We ran PBEsol+DMFT on tetragonal HfO4V (P-42_1m) and found that its theoretical band gap is 0.0 eV.

When orthorhombic Al4Cu2NbW (C222) (C222 order) is calculated with HSE06, the theoretical band gap is 0.0 eV.

We ran PBEsol on cubic CdO (Fm-3m) (+0.75% uniaxial strain along [001]) and found that its theoretical band gap is 0.0 eV. When unstrained CdO (Fm-3m) is measured, the optical gap is 2.3 eV.

We ran LDA on tetragonal Cu8Ni2RhRu (I4/mmm) and found that its theoretical band gap is 0.0 eV.

When zircon-type O4VY (+2% biaxial strain in the (100) plane) is calculated with DD-RSH-CAM, the theoretical band gap is 6.0 eV. As measured, unstrained O4VY (I41/amd) has a band gap of 3.7 eV (host lattice of activated phosphor).

We ran HSE06 on orthorhombic GeNa2SSe2 (Cmc2_1) and found that its theoretical band gap is 2.9 eV.

When rhombohedral Au2C3Ga2 (R3m) is calculated with r2SCAN, the theoretical band gap is 0.0 eV.

We ran HSE06 on tetragonal Au2Sn2Sr (P4/nmm) and found that its theoretical band gap is 0.0 eV.

When orthorhombic Al3HfNiPt2Zr2 (Amm2) is calculated with HSE12s, the theoretical band gap is 0.0 eV.

We ran PBEsol on rhombohedral AlAs4In6P3 (R3m) (at 3 GPa) and found that its theoretical band gap is 0.0 eV.

When NaP3O8 (C2/m) (-3% uniaxial strain along [001], other dimensions held) is calculated with GW (G0W0@HSE06), the theoretical band gap is 8.7 eV.

We ran revM11 on orpiment (As2S3) (P2_1/c) and found that its theoretical band gap is 7.7 eV. In the lab, it shows a band gap of 2.5 eV (monoclinic).